## orthorhombic Zn5MgO6 [C222], +1.5% uniaxial strain along [001]
rigid-ion Morse (force field) results
energy difference ΔE with respect to the unstrained lattice: 0.377 meV per atom
stress along the uniaxial loading direction (positive for tension): 0.706 GPa

## monoclinic Al2GaScN4 [Cm], +1.6% biaxial strain in the (010) plane
MACE-MPA-0 (machine-learned potential) results
energy difference ΔE with respect to the unstrained lattice: 5.750 meV per atom
mean in-plane stress σ∥ (positive = tensile): 4.841 GPa

## cubic barium yttrium tantalate, +1% uniaxial strain along [110]
PET-OMat-S (machine-learned potential) results
energy difference ΔE with respect to the unstrained lattice: 0.906 meV per atom
stress along the uniaxial loading direction (positive for tension): 1.873 GPa

## hexagonal In2Ni3Pd [P-6m2], -1.5% biaxial strain in the (0001) plane, other dimensions held
PET-OMat-S (machine-learned potential) results
energy difference ΔE with respect to the unstrained lattice: 7.202 meV per atom
mean in-plane stress σ∥ (positive = tensile): -4.831 GPa

## cubic Zn2Ta [Fd-3m], -0.5% uniaxial strain along [111]
LDA (VWN) results
remark: doubtful: it includes the strain energy of another functional's geometry
energy difference ΔE with respect to the unstrained lattice: -2.402 meV per atom

## SnGeBi4Te8, freestanding sheet, +1.2% biaxial strain in its plane
SevenNet-l3i5 (machine-learned potential) results
energy difference ΔE with respect to the unstrained lattice: 1.515 meV per atom
mean in-plane stress (σxx + σyy)/2 (negative in compression): 0.823 N/m

## In3GaAl2N6 [Cm], -3% uniaxial strain along [100], other dimensions held
PET-OMat-S (machine-learned potential) results
energy difference ΔE with respect to the unstrained lattice: 9.599 meV per atom
stress along the uniaxial loading direction (positive for tension): -7.702 GPa

## trigonal GeBiSb3Te7 [P3m1], +1.5% biaxial strain in the (0001) plane, other dimensions held
rev-vdW-DF2 results
energy difference ΔE with respect to the unstrained lattice: 4.113 meV per atom
mean in-plane stress σ∥ (positive = tensile): 1.342 GPa